zinc-blende GaAs (space group F-43m), Se on As's site next to interstitial H, charge +1, spin 1/2, about C3v symmetry, nucleus: As with 4 Ga at 2.44 to 2.45 Å, 8.56 Å from the atom with the most spin, mean of 3 alike
functional: DD-PBE0 on HSE06 geometries
remark: this charge is never the stable one; the isotropic part lacks core polarization
⁷⁵As isotropic hyperfine coupling constant a_iso: 20.6 MHz
⁷⁵As anisotropic hyperfine constant b (A∥ = a + 2b): 4.30 MHz